First-principles data

Within GGA-PBEsol, Au<sub>3</sub>Cu (space group Pm-3m, cubic) (+1% biaxial strain in the (001) plane) is found to have a mean Fermi velocity of 8.900 10⁵ m/s.